Q: What does RPBE//r²SCAN+rVV10 give for the reaction Ni* + 2 Cl* + HI(g) → Ni vacancy + NiClI(g) + HCl(g) at a top Ni atom (originally bonded to 5 Cl) on NiCl2(10-14) surface (periodic surface cell, 1.44 nm² in area) (remark: r2SCAN+rVV10 missed its lab check on which materials etch)?
A: The overall reaction energy per atom removed is 1.11 eV.

Q: What does rev-vdW-DF2 give for the formation of Ta(NH2)Cl* and HCl* from Ta(NH2)Cl2* and H* on the nitrogen-terminated (10-11) facet of ε-TaN (remark: a much lower path may exist; the saddle is mainly another motion than the bond's breaking; a reactant or product has no intact minimum)?
A: The Ta-Cl distance in the transition state (breaking bond) is 4.13 Å, the Cl-H distance in the transition state (forming bond) is 1.31 Å, the magnitude of the transition state's imaginary frequency (rigid slab) is 183 cm-1, the net Bader charge on the adsorbate in the transition state is 0.00 e and the zero-point correction to the forward barrier is -0.05 eV.